Simulation summary

[r2SCAN+rVV10] rubidium silver gold bromide (Rb₂AgAuBr₆) (C2/m): total magnetic moment per atom = 0.00 μB per atom
[r2SCAN+rVV10] Ca2Sn (P63/mmc): spectral width of the hyperbolic region = 0.00 eV, chroma in the L*a*b* color space = 7, L* colour parameter = 80, a* (redness/greenness) = -5, yellowness (b*) = 4, solar-weighted absorptance of a planar surface = 53 %
[r2SCAN meta-GGA] cubic perovskite KPaO₃ (remark: without LO-TO splitting): top zone-centre optical mode = 439 cm⁻¹
[r2SCAN+rVV10] Cl6 Na1 P1 Pd1 (P1): total magnetic moment per atom = 0.00 μB per atom
[crystal optics for second-harmonic generation (r2SCAN's bands, shifted to HSE06's gap)] barium trisulfide (P4̄2₁m), wavelength: 1550: walk-off angle along the optimal phase-matching direction at 1550 nm = 3.7 °, birefringence Δn at 1550 nm = 0.140, shortest phase-matched second-harmonic wavelength = 523 nm
[r2SCAN meta-GGA] rubidium silver oxide (RbAgO) (I4/mmm): total magnetic moment per atom = 0.00 μB per atom
[DFT (PBEsol)] zeta-Ti₄N₃: smallest principal value of the phonon-limited resistivity tensor at 300 K = 43.00 μΩ·cm, ρ_max/ρ_min over crystal directions = 1.45, phonon-limited electrical resistivity at 77 K from the Ziman formula = 3.57 μΩ·cm, temperature coefficient of the phonon-limited resistivity at 300 K = 0.454 % per K, electron momentum relaxation time at 300 K (Drude model) = 8.2 fs, plasma frequency (PBEsol) = 3.31 eV
[r2SCAN meta-GGA] LiLa2TaO6 (P21/c): r2SCAN-BTE orientationally averaged lattice thermal conductivity at 300 K in the isotopically pure limit = 2.13 W/(m·K), four-phonon contribution to the total scattering rate of heat-carrying phonons at 300 K (BTE, r2SCAN) = 9 %
[r2SCAN meta-GGA] CaHg₃ intermetallic (Pm3̄m): volume per atom = 25.0 Å^3/atom
[r2SCAN meta-GGA] Mg₆CuHg₄ intermetallic (Ibam): volume per atom = 20.6 Å^3/atom
[r2SCAN+rVV10] cesium sodium lanthanum bromide (I4/m): static dielectric constant κ = 7.3
[r2SCAN meta-GGA] lithium scandium selenide (LiScSe₂) (P3̄m1): total magnetic moment per atom = 0.00 μB per atom
[r2SCAN meta-GGA] strontium selenogallate (P4/nbm): formation energy per atom = -1.23 eV/atom
[isotropic Eliashberg theory in r2SCAN] strontium aluminum silicide (SrAlSi) (P6̄m2): isotropic Eliashberg Tc (r2SCAN) = 4.8 K; vs lab value: SrAlSi (phase not stated): superconducting temperature 5.1 K
[r2SCAN meta-GGA] Li10Ti2Si3O15 (Cmc21): volume per atom = 10.3 Å^3/atom
[HSE06 hybrid DFT] low-cristobalite aluminium phosphate: calculated minimum direct band gap = 7.47 eV
[r2SCAN meta-GGA] Ag1 C2 O2 (C2/m): ρ_calc = 4.19 g/cc, E_hull (compound itself excluded from the hull) = 438 meV/atom, cohesive energy Ec = 5.14 eV/atom
[r2SCAN+rVV10] nitryl chloride (P2₁): formation energy per atom = -0.20 eV/atom
[r2SCAN meta-GGA] Na2PtAg3 (R-3m): volume per atom = 19.8 Å^3/atom
[HSE06 hybrid DFT] bismuth scandium oxide (BiScO₄) (I4₁md): calculated band gap Eg = 1.36 eV
[r2SCAN meta-GGA] Y2SeS2 (Immm): formation energy per atom = -2.34 eV/atom
[r2SCAN+rVV10] potassium palladium telluride (K₆PdTe₂) (P6̄2m): ρ_calc = 2.92 g/cc, E_hull (compound itself excluded from the hull) = 56 meV/atom, cohesive energy Ec = 2.42 eV/atom
[BEEF-vdW] cesium tantalum technetium oxide (Cs₂Ta₃TcO₁₂) (R3m): total magnetic moment per atom = 0.00 μB per atom
[rev-vdW-DF2] lead zirconium telluride (PbZrTe) (P4/nmm): formation energy per atom = -0.49 eV/atom